DFT (PBEsol) predicts that Sc$_6$RuCo (space group I4/mmm, no. 139) has an incompressibility of 74 GPa.
PET-OMat-S (machine-learned potential) predicts that TaCoAl$_2$ (space group P4/mmm, no. 123) has an incompressibility of 162 GPa.
DFT (PBEsol) predicts that MgMnPd$_6$ (space group I4mm, no. 107) has an incompressibility of 165 GPa.
DFT (PBEsol) predicts that La$_2$YO$_3$ (space group P$\bar{3}$m1, no. 164) has an incompressibility of 143 GPa.
DFT (PBEsol) gives CaPd$_4$Ga$_6$ (space group P$\bar{6}$m2, no. 187) an incompressibility of 113 GPa.
SevenNet-l3i5 (machine-learned potential) predicts that SrFe$_2$O$_6$ (space group P$\bar{3}$1m, no. 162) (remark: not the ground state) has an incompressibility of 82 GPa.
DFT (PBEsol) gives lutetium monosilicide (space group P2$_1$/m, no. 11) an incompressibility of 104 GPa.
DFT (PBEsol) gives Nb$_2$WTiC$_4$ (space group R3m, no. 160) an incompressibility of 323 GPa.
DFT (r2SCAN) gives PbTi$_2$SnO$_6$ (space group Amm2, no. 38) an incompressibility of 75 GPa.
PET-OMAD-S (machine-learned potential) gives Ag$_5$Se$_2$S (space group Imm2, no. 44) an incompressibility of 47 GPa.
DFT (PBEsol) gives Ba$_2$RuAlO$_6$ (space group Fm$\bar{3}$m, no. 225) (remark: not the ground state) an incompressibility of 172 GPa.
PET-MAD-S 1.6 (machine-learned potential) gives Y3AuAl3Ge2 (space group P-62m) an incompressibility of 84 GPa.